Computed values

We ran HSE06 hybrid DFT on BaYbZn2Sn2 in P-3m1 and found that its calculated band gap is 0.00 eV. When TaV2Pd8 in C2/m is calculated with r2SCAN meta-GGA, the cell volume per atom is 14.9 Å^3/atom. When CaV(AsO4)2 in C2/m is calculated with r2SCAN+U, the shear modulus μ is 48.6 GPa, the elastic modulus is 118 GPa, the Poisson's ratio ν is 0.22, the ρ_calc is 3.99 g/cm^3, the bulk modulus (K) is 60.5 GPa and the universal anisotropic index is 1.1. When Ti2NiPdCu2Ga2 in P-4m2 is calculated with r2SCAN meta-GGA, the reflectance at 450 nm is 42 %, the reflectance at 550 nm is 42 %, the reflectance at 633 nm is 44 % and the reflectance at 650 nm is 45 %.